Computed values

Within r2SCAN+SOC, neutral interstitial Y in Ga9 Sc1 Y2 in P4/mmm, no. 123 (24-atom cell) is found to have a density of states within about 0.4 eV of the Fermi level of 0.382 states/eV per atom.
Within AM05, LuLi2Ag3 in P-3m1 (remark: doubtful: it includes the strain energy of another functional's geometry) is found to have a formation energy of -0.15 eV per atom.
Within DFT (r2SCAN), the (110) surface of MnCo2Al in Fm-3m (8.0 Å film) (remark: doubtful) is found to have a surface energy of 2.36 J/m².
Within DFT (PBEsol), Au1 In1 Te4 in P$\bar{1}$, no. 2 is found to have a bulk modulus of 50 GPa.
Within DFT (PBEsol), a La substitutional on Y in Au1 Si1 Y1 in P6$_3$mc, no. 186 (1 in 8) is found to have a substitution energy of 0.19 eV.
The (10-10) surface of LaPtPdIn in P63mc (4.0 Å film) was studied in PET-OMAD-S (machine-learned potential), where its surface energy equals 1.31 J/m².
Zn2Si2P3As in C2 was studied in DFT (r2SCAN), where its lattice constant a equals 11.85 Å, its lattice constant b equals 5.423 Å and its lattice constant c equals 5.443 Å.
Within hybrid DFT (HSE06), the (11$\bar{2}$0) surface of I1 O1 Rb3 in P6$_3$/mmc, no. 194 (11.6 Å film) is found to have a surface energy of 0.11 J/m².
A neutral vacancy on the Ti sublattice (site 1 of 5) in C2 Cr1 N4 Ti5 in P1, no. 1 (24-atom cell, from the pure elements) was studied in DFT (PBEsol), where its formation energy equals 5.60 eV.
Within hybrid DFT (HSE06), a Ga substitutional on Zn in Pd1 Ti2 Zn1 in F$\bar{4}$3m, no. 216 (1 in 8) is found to have a density of states within about 0.4 eV of the Fermi level of 0.571 states/eV per atom, a spin polarisation near the Fermi level of 32.79 %, a net spin moment of the cell of 21.84 μB and a largest spin moment on one atom of 1.385 μB.
Within DFT (LDA), a Fe substitutional on Pt in Ba3 O4 Pt1 in I4/mmm, no. 139 (1 in 4) is found to have a net spin moment of the cell of 2 μB and a largest spin moment on one atom of 1.800 μB.
Within PET-OMat-S (machine-learned potential), N4 Ti3 V2 in C2/m, no. 12 is found to have a lowest optical phonon at the zone centre (negative if imaginary) of 153.8 cm⁻¹.
The (11-20) surface of Co6PdNi in P3m1 (3.8 Å film) was studied in EAM (force field), where its surface energy equals 2.14 J/m².
Within DFT (r2SCAN), the (010) surface of N2 S1 Ti2 in Cmc2$_1$, no. 36 (5.9 Å film) is found to have a surface energy of 1.27 J/m².
Within DFT (r2SCAN), a B substitutional on N (site 1 of 6) in C1 Hf3 N6 Zr4 in P1, no. 1 (1 in 12) (remark: doubtful) is found to have a substitution energy of 1.93 eV.
Nb2 Sn3 in Cmce, no. 64 was studied in DFT (r2SCAN), where its lattice constant a equals 5.860 Å, its lattice constant b equals 20.50 Å, its lattice constant c equals 7.141 Å, its density equals 8.394 g/cm³, its mean distance to the nearest neighbour equals 2.846 Å and its shortest distance between two atoms equals 2.770 Å.
Within hybrid DFT (HSE06), C1 Hf2 N2 Zr1 in C2/m, no. 12 is found to have a density of states within about 0.4 eV of the Fermi level of 0.213 states/eV per atom.
The (010) surface of Ni5 Ti1 in Cmmm, no. 65 (15.8 Å film) was studied in EAM (force field), where its surface energy equals 1.84 J/m².
Bi1 Br6 Cs1 Li2 in R$\bar{3}$, no. 148 was studied in PET-OMat-S+D3(BJ) (machine-learned potential), where its elastic constant C44 equals 4.22 GPa, its Poisson's ratio (Hill average) equals 0.292, its longitudinal speed of sound in a polycrystal equals 2.369 km/s, its transverse speed of sound in a polycrystal equals 1.284 km/s and its elastic Debye temperature equals 129.4 K.
In experiments on undoped SnS2 (2H), the band gap is 2.18 eV. Within LAK, Na substituting for Sn in SnS2 in I41/amd (1 in 8) (remark: doubtful) is found to have a calculated widest gap near the Fermi level of 0.960 eV.
Within DFT (PBEsol), the (010) surface of ZrPt4Pd in Cmcm (5.9 Å film) is found to have a work function of 4.80 eV.
Within DFT (r2SCAN), the (10$\bar{1}$1) surface of Ru7 Ta6 in R$\bar{3}$m, no. 166 (13.1 Å film) is found to have a density of states within about 0.2 eV of the Fermi level of 0.889 states/eV per atom.
The (100) surface of In1 Np2 Pd2 in P4/mbm, no. 127 (7.5 Å film) was studied in DFT (PBEsol) (remark: not the ground state), where its surface energy equals 1.50 J/m².
Within DFT (r2SCAN), Ge3 S1 Se4 Sn2 in Cm, no. 8 is found to have a calculated gap between filled and empty levels of 0.183 eV.